Simulation summary

Ir₄Al₅ in P1̄ (same cell size and shape as Ag₄Al₅) was studied in PBEsol, where its DOS within ~0.2 eV of EF equals 0.718 states/eV per atom.